MACE-MPA-0 (machine-learned potential) gives FeMn7 (space group #225) an aggregate compressional wave velocity VP of 5.067 km s⁻¹, an isotropic aggregate VS of 2.732 km s⁻¹ and a ΘD (elastic) of 407.1 K.
DD-r2SCANH predicts that Cl8PbSrZn2 (space group #82) (on the lattice of SrCaZn2Cl8) has an energy at which optical absorption first reaches 10 per micrometre of 6.792 eV, a reflectivity at 589 nm of 8.619 %, a real part of the complex refractive index at 589 nm of 1.831, an absorption index k at 589 nm of 0.000, a real part of the complex refractive index at 193 nm of 2.368 and an absorption index k at 193 nm of 0.000.
PBEsol+SOC gives TiOF (space group P41212) a magnetic moment of 0.33 Bohr magnetons per atom.
DFT-HSE06 predicts that I6Rb2Ru (space group #225) has a maximum spin magnetic moment on a single atom of 1.535 μB.
r2SCAN+D4 gives Cs2H2SSe (space group #2) a volume of 32.1 Å³ per atom.
DFT-HSE06 predicts that AgPt (space group #227) (remark: doubtful) has a density of states within about 0.2 eV of the Fermi energy of 0.407 states/eV per atom.
BEEF-vdW gives Al6S2Se3 (space group #166) (on the lattice of In6Se3S2) a theoretical band-gap energy of 0.00 eV.
AM05 gives Cd2SSe (space group #26) a hole effective mass (harmonic mean over directions) of 0.254 m₀.